First-principles data

[r²SCAN with spin–orbit coupling] Ba2Ta2S7 [#12]: r2SCAN gap with the coupling = 2.14 eV
[r2SCAN] YNbAl4 [#216]: field gradient Vzz (Y) = 0.00 ×10²¹ V/m², field gradient Vzz (Nb) = 0.00 ×10²¹ V/m², field gradient Vzz (Al) = 0.55 ×10²¹ V/m², field gradient's asymmetry (Al) = 0.00, quadrupole coupling size (Al) = 1.95 MHz, highest NQR line (Al) = 0.586 MHz
[r2SCAN] SrCu2Al3 [#63] (remark: metallic, and in good metals electrons carry most of the heat): bulk over shear modulus = 1.42, longitudinal sound speed = 5.79 km/s, transverse sound speed = 3.49 km/s, mean sound speed = 3.86 km/s, Debye temperature = 436 K, minimum lattice thermal conductivity = 1.0 W/(m K)
[r2SCAN] C14H13O5P [P-1]: r2SCAN gap without the coupling = 2.99 eV
[r2SCAN] TiV5Mo4 [#123]: absorption of a small sphere in water (400 to 700 nm) = 11 μm²/μm³, absorption of a small sphere in water (700 to 1350 nm) = 4.0 μm²/μm³
[r2SCAN] Y3In5 [#65]: formation energy = -0.6 eV per atom
[r²SCAN+rVV10] RbMnAuTe2 [Cmme]: nearest neighbours (Au–Te) = 2.59 Å, nearest neighbours (Mn–Te) = 2.74 Å, nearest neighbours (Rb–Te) = 3.79 Å
[r2SCAN] Sr2RuRh3Si4 [#115], 99Ru Mössbauer spectrum: isomer shift against Ru metal (Ru) = -0.34 mm/s, quadrupole coupling (Ru) = 0.30 mm/s, field gradient Vzz (Ru) = 3.91 ×10²¹ V/m², field gradient's asymmetry (Ru) = 0.00
[r2SCAN] Li3Au5 [Cmmm]: calculated band gap with spin-orbit coupling = 0.00 eV
[r2SCAN] Hf8Pd3Cu [#123]: permittivity at 633 nm (ε1) = -0.25, permittivity at 633 nm (ε2) = 28
[r2SCAN] Ba2Ag5Au12 [#166]: mean Bader charge (Ba) = 1.40 e, mean Bader charge (Ag) = 0.15 e, mean Bader charge (Au) = -0.30 e
[r2SCAN] Sr6RhPt2 [#162]: nearest neighbours (Sr–Rh) = 3.01 Å, nearest neighbours (Sr–Pt) = 3.02 Å
[r2SCAN] MgNb4Ir5 [#123]: colour CIELAB (L*) = 80, colour CIELAB (a*) = -3, colour CIELAB (b*) = -2, colour CIELAB (C*) = 3
[HSE06] KFe3(HPO4)2(H2PO4)F2 [#15]: calculated least direct gap = 3.84 eV
[r²SCAN+rVV10 shifted to the HSE06 gap] C10H10Cl2N2O8 [#14]: onset of direct absorption at 1 per μm = 3.95 eV, calculated onset above band gap = 0.06 eV, onset of direct absorption at 10 per μm = 4.21 eV, direct absorption at 589 nm = 0.00 per μm, efficiency of an ideal solar cell 0.5 μm thick by direct absorption = 0.1 %
[r2SCAN] Rb3Sc2CrS6 [#12]: band centre from the valence band top (filled shells, S 3p) = -1.93 eV